Calculated properties

Formula	Symmetry	Case	Theory	Remark	Result
HfZrCN	P4/mmm	-	LDA (VWN)	-	density of electronic states g(E) within roughly 0.2 eV on either side of the Fermi level 0.237 states/eV per atom; Fermi velocity averaged over the Fermi surface 8.429 10⁵ m/s
MgZnSe2 (magnesium zinc selenide)	R-3m	+2% uniaxial deformation along [0001]	GGA-PBE	without LO-TO splitting	maximum zone-center phonon frequency (no LO-TO splitting) 255 1/cm
Zr2Ti2NbN5 (zirconium titanium niobium nitride)	C2/m	biaxial ε_∥ = -2%, (001) plane	PET-MAD-S 1.6 (machine-learned potential)	-	E_strain 12.04 meV/atom; mean in-plane normal stress in the tension-positive convention -9.204 GPa
In2Ga3Sb5 (indium gallium antimonide)	I-4m2	-	vdW-DF-cx	doubtful: it includes the strain energy of another functional's geometry	E_form -0.06 eV per atom
Na2V9O19	C2/m	-	r²SCAN	-	net magnetization 0.30 μ_B/atom
GaInSTe	Fmmm	-	optB88-vdW	-	cell volume per atom 28.3 A^3/atom
AlCN2	P6_3/mmc	-	PET-OMAD-S (machine-learned potential)	-	lowest ω_opt(Γ) (< 0 if imaginary) 197.8 1/cm
Zr3CN2	P-3m1	biaxial ε_∥ = +0.75%, (11-20) plane	GGA-PBEsol	-	cell volume per atom 12.2 A^3/atom